Simulation summary

When the reaction Hf* + 4 F* + 3 Sn(acac)2(g) → HfF(acac)3(g) + 3 SnF(acac)(g) at the added Hf atom (originally bonded to 6 F) on HfF4(100) slab with one more HfF4 unit (1.52 nm² cell) is calculated with r2SCAN+rVV10 (remark: this method missed its lab check on which materials etch), the overall reaction energy, normalised to the number of atoms removed is 1.12 eV. When extra H atom at an interstitial site near the amorphous HfO2/amorphous InGa3Zn2O8 interface (0.2 Å into the amorphous InGa3Zn2O8 from interface 1, bonded to 1 O at charge +1, bonded to 1 Hf + 1 Zn at charge -1) is calculated with HISS (remark: one site in one model; shallow levels aren't counted), the stable charge state across the a-InGa3Zn2O8 band gap is 1 e. When wurtzite AlN with C on 4.17% of the anion sites and O on 4.17% of the anion sites (stress-free, Al48C2N44O2 cell) is calculated with r2SCAN+rVV10, the mean Born effective charge of aluminum at right angles to the c axis is 2.53 e, the mean c-axis Born effective charge of Al is 2.69 e, the mean Born effective charge of nitrogen at right angles to the c axis is -2.54 e, the mean c-axis Born effective charge of N is -2.70 e, the mean Born effective charge of oxygen at right angles to the c axis is -2.38 e and the mean c-axis Born effective charge of O is -2.52 e. When Ni on In's site in bixbyite In2O3 (space group Ia-3) (in its lowest form at each charge) is calculated with DD-r2SCAN (remark: not checked against measurements), the acceptor ionization energy (0/-) is 1.72 eV, the pressure derivative of the (0/-1) level position above the valence-band maximum is 29 meV/GPa and the pressure coefficient of the depth of the (0/-1) charge transition level below the conduction band edge is 6 meV/GPa. When AlHMe2 adsorbed on fluorinated α-Al2O3(0001), with 15.3 bridging F per nm² (coverage 0.73 per nm², intact) is calculated with rev-vdW-DF2//r2SCAN+rVV10 (remark: not checked against measurements; counts from the monomer, though the vapour can be largely dimers), the ΔE_ads (negative means binding) is -0.32 eV. We ran CCSD(T)//PBE0-D3(BJ) on the gas-phase reaction IrCl(PF3)2 + SiH4 → IrH(PF3)2 + SiH3Cl (remark: not checked against measurements) and found that its ΔH(298 K) of reaction is 48.1 kJ/mol. When Cl occupying the oxygen site in amorphous 1:1:2 In-Ga-Zn oxide (at an O site originally bonded to In at 2.04 Å, Zn at 2.07 Å, Zn at 2.10 Å, In at 2.17 Å) is calculated with HISS (remark: a learned potential made the glass; not checked against measurements; one site in one model; includes a lasting rearrangement of the glass), the E_CBM - E(+/-) is -0.10 eV. When P at the Σ13 (510)[001] symmetric tilt grain boundary in bcc Mo (interstitial, 3.95 solute atoms per nm²) is calculated with r2SCAN + Landauer transport (remark: this method missed its lab check on pure metals' clean boundaries; may not be converged), the additional specific resistance due to the solute is 0.321 fΩ m², the RA is 0.909 fΩ m², the mean electron reflection probability is 52.9 % and the Landauer conductance per unit area is 0.5819 ×10¹⁵ S/m².